Simulation summary

Sc$_2$AgLiTe$_4$ (I$\bar{4}$) was studied in M11-L, where its CBM effective mass equals 1.32 m_0. Within HSE06 hybrid DFT, Sc2SbSe (R-3m) is found to have a calculated band gap E$_g$ of 0.0 eV. Within optB88-vdW, Mo$_4$Ta (P$\bar{1}$) is found to have a D(E) averaged from about 0.4 eV below to about 0.4 eV above E$_F$ of 0.536 states/eV per atom. SnNi$_3$N (Pm$\bar{3}$m) (+1.5% equibiaxial strain in (111)) was studied in BLYP, where its volume per atom equals 13 Å³/atom. GaIBr (C2/m) was studied in DFT-LDA, where its heat of formation equals -0.9 eV/atom. Within Stillinger-Weber (force field), HgZn4S4Te (R3m) is found to have a modulus of rigidity (Hill average) of 33.40 GPa, a VRH Young's modulus of 90.06 GPa, an elastic stiffness c11 of 167.6 GPa, an elastic stiffness c12 of 86.24 GPa, an elastic stiffness c13 of 66.63 GPa and an elastic stiffness c33 of 129.1 GPa. ZnPb$_3$Te$_4$ (C2/m) was studied in GFN1-xTB (tight binding), where its minimum optical phonon frequency ω$_{min}$ at the Γ point (imaginary modes negative) equals 54.35 cm-1. AlGa$_2$PSb$_2$ (Imm2) was studied in DFT (PBEsol), where its modulus of rigidity (Hill average) equals 34.60 GPa, its VRH Young's modulus equals 87.26 GPa, its Poisson's ratio (Hill) equals 0.261, its theoretical Vickers hardness (H$_v$, empirical model) equals 5.225 GPa and its aggregate compressional wave velocity V$_P$ equals 4.746 km s⁻¹. RhFeBaP$_2$ (I$\bar{4}$m2) was studied in HSE06 hybrid DFT (remark: without LO-TO splitting), where its top zone-centre optical mode equals 413 cm-1. Within PBEsol0, InVO4 (Cmcm) is found to have a calculated band gap E$_g$ of 5.4 eV. Within DFT-LDA, Sr2SeTe (R3m) is found to have a calculated direct band gap of 2.047 eV. Within sX-LDA, Al$_3$Ga$_2$InP$_6$ (P$\bar{4}$m2) (under an applied pressure of 1 GPa) is found to have a calculated direct band gap of 1.887 eV. AlCsSeS (Ama2) (uniaxial [001] strain of -0.5%) was studied in TM, where its E$_{strained}$ − E$_{unstrained}$ equals 0.033 meV/atom and its σ$_{uniaxial}$ (tensile > 0) equals -0.043 GPa. In$_3$PAs$_2$ (P3m1) was studied in rMS-RPBEl, where its heat of formation equals -0.2 eV/atom. Within N12, hexagonal WSi$_2$ (P6$_2$22) (uniaxial [11$\bar{2}$0] strain of +0.8%) is found to have a minimum optical phonon frequency ω$_{min}$ at the Γ point (imaginary modes negative) of 138.0 cm-1. Within PET-MAD-S 1.6+D3(BJ) (machine-learned potential), Ga$_2$CuAuTe$_3$Se (Cm) is found to have a heat of formation of -0.3 eV/atom.